DFT results

## tetragonal Y4Zr4Pb3Sb in I4mm
PET-MAD-S 1.6 (machine-learned potential) results
heat of formation: -0.68 eV atom⁻¹

## orthorhombic Cd6S5Se in Pmm2
HSE06 results
heat of formation: -0.74 eV atom⁻¹